Calculated properties

Compound; Case; Functional; Remark; Equilibrium charge state with EF = E_VBM of GaN [e]; q(EF = E_CBM), GaN [e]
H_i near the SiO2/GaN interface, both polar faces of GaN; 2.2 Å into GaN from interface 2, N face (000-1) of GaN against SiO2, bonded to 1 N at charge +1 and to 3 Ga at charge -1; HISS; "one site in one model; shallow levels aren't counted"; 1; -1